Within DFT-r2SCAN, the N_O defect (3-fold site) in Na₂CrO₄ (Cmcm, #63) (4.17% N substitution) is found to have a net spin magnetic moment per cell of 1 μB and a maximum local spin moment of 0.509 μB.

Sb substituting for Mn in MnHfO3 (R3c) (1 in 8) was studied in vdW-DF-cx (remark: doubtful: the moment doesn't fit the electron count, so bands are partly filled on this k-mesh), where its net spin magnetic moment per cell equals 4.668 μB and its maximum local spin moment equals 4.363 μB.

Within DFT-PBEsol, a neutral Ga interstitial in In4GaP5 (Cm) (30-atom cell) (remark: doubtful) is found to have a net spin magnetic moment per cell of 0.142 μB and a maximum local spin moment of 0.015 μB.

Within PBE+D3(BJ), a neutral N vacancy (site 1 of 8) in GeSi5N8 (Pm) (28-atom cell) is found to have a net spin magnetic moment per cell of 1 μB and a maximum local spin moment of 0.535 μB.

The F_O defect (next to 6 Mg) in Mg₃Zn₂O₅ (R3̄m, #166) (20% F substitution) was studied in DFT-PBEsol (remark: doubtful), where its net spin magnetic moment per cell equals 0.100 μB and its maximum local spin moment equals 0.021 μB.

Within DFT-PBEsol, the v_Si⁰ defect in V₂HfSi (Fm3̄m, #225) (periodic cell with 32 atoms) is found to have a net spin magnetic moment per cell of 0.003 μB and a maximum local spin moment of 0.000 μB.

Within DFT-PBE, the P_S defect in a sheet of WS₂ (1 out of 24) (remark: doubtful) is found to have a net spin magnetic moment per cell of 0.380 μB and a maximum local spin moment of 0.028 μB.

Within DFT-PBEsol, Sn substituting for Nb in TiNbCo4 (F-43m) (1 in 4) (remark: doubtful) is found to have a net spin magnetic moment per cell of 4.776 μB and a maximum local spin moment of 0.357 μB.

The V_Cl⁰ defect (21-fold site) in Ba₂BiSbO₄Cl₂ (Amm2, #38) (periodic cell with 30 atoms) was studied in DFT-PBE, where its net spin magnetic moment per cell equals 1 μB and its maximum local spin moment equals 0.016 μB.

Within r2SCAN+rVV10, the Sb_Mg defect in rock-salt MgO (1 out of 16) is found to have a net spin magnetic moment per cell of 1 μB and a maximum local spin moment of 0.244 μB.

Within WC, the Ta_Mo defect in WMoO₆ (Amm2, #38) (1 out of 4) (remark: doubtful) is found to have a net spin magnetic moment per cell of 0.414 μB and a maximum local spin moment of 0.045 μB.

The Zn_Ga defect in InGaS₃ (R32, #155) (1 out of 6) was studied in DFT (LDA) (remark: doubtful), where its net spin magnetic moment per cell equals 0.000 μB and its maximum local spin moment equals 0.000 μB.

Within PBE+U, the Bi_Fe defect in hercynite (FeAl₂O₄) (1 out of 4) is found to have a net spin magnetic moment per cell of 3.168 μB and a maximum local spin moment of 3.709 μB.

The V_C⁰ defect (site 4 of 5) in SnSi₄C₅ (Cm, #8) (periodic cell with 30 atoms) was studied in DFT (LDA) (remark: doubtful: the moment doesn't fit the electron count, so bands are partly filled on this k-mesh), where its net spin magnetic moment per cell equals 1.134 μB and its maximum local spin moment equals 0.403 μB.

The V_N⁰ defect in spinel Si₃N₄ (periodic cell with 28 atoms) was studied in DFT-PBE (remark: doubtful), where its net spin magnetic moment per cell equals 0.333 μB and its maximum local spin moment equals 0.033 μB.

The Zn_Mn⁰ defect in MnZnS₂ (Cm, #8) (periodic cell with 32 atoms) was studied in AM05, where its net spin magnetic moment per cell equals 5 μB and its maximum local spin moment equals 4.370 μB.